According to vdW-DF3-opt2, CsSrF3 (R-3c) has a computed widest gap in the density of states around E_F of 6.351 eV and a computed occupied-unoccupied gap of 6.351 eV.